DFT results

1. boron substituted for silicon at the (101) twin boundary in MnP-structured NiSi, 0.99 solute atoms per nm²: r2SCAN meta-GGA (remark: a lower structure may exist) shortest B-Ni distance 2.07 Å, shortest B-Si distance 2.54 Å, Bader charge of the B solute -0.19 e, expansion normal to the boundary, relative to the clean one -0.05 Å